DFT results

Formula, Space group, Case, Method, Theoretical band gap [eV]
Co₂MnNiB₂ (cobalt manganese nickel boride), Fmm2, -, r²SCAN, 0.0
V₂MoO₈ (vanadium molybdenum oxide), Cmm2, -1% uniaxial strain along [100], DD-r²SCANH, 2.7
Ti₂MoNbC₄ (titanium molybdenum niobium carbide), P4mm, -, OFR2, 0.0
In₂Sb (indium antimonide), P6₃/mmc, -, HSE, 0.0
Ba2SrAl2MoO9, P-3m1, -, r²SCAN+D3(BJ)-ATM, 1.9
TlInRuH₆ (thallium indium ruthenium hydride), P312, -, PBEsol+DMFT, 1.2
ordered AlP₀.₂₅Sb₀.₇₅, Amm2, -, GGA-PBEsol, 0.3
ScRhNiZn, F-43m, -, HISS, 0.0
AgSbSn, Pmc2₁, -, HISS, 0.0
Y₃PtZn₃Si₂ (yttrium platinum zinc silicide), P-62m, -, SCAN+rVV10, 0.0
Zr₄Si₄SeS₃, I4mm, -, HSE, 0.0
Ag₂BiGaSe₄ (silver bismuth gallium selenide), I-4, -, SCAN, 1.2